First-principles data

crystal & space group & system & method & remark & mean electron mass [electron masses] \\
\hline
Ge5Si7 & No. 156 & - & revPBE & - & 0.28 \\
Ba2ZrPbO6 & No. 123 & - & vdW-DF-C09 & - & 0.27 \\
Ag3Bi2SbS6 & No. 164 & - & PBE & doubtful: the gap is so narrow that the bands may be inverted & 0.23 \\
Sc5In3N8 & Pmm2 & +2.4% uniaxial strain along [010] & PBE & - & 0.32 \\
Ca2SbTaO6 & No. 87 & under 2 GPa & PBE & - & 0.58 \\
TiSn3S8 & No. 166 & - & PBE & - & 0.64 \\
Na6S5O & P31m & +3.6% biaxial strain in the (0001) plane, other dimensions held & RPBE & - & 0.36 \\
BaSrHf2O6 & No. 123 & (110) in-plane biaxial strain of -1.6% & PBE & - & 0.45 \\